When Ta5GeB2 in No. 140 is calculated with DFT-r2SCAN, the shear modulus is 168 GPa and the Young's modulus is 412 GPa.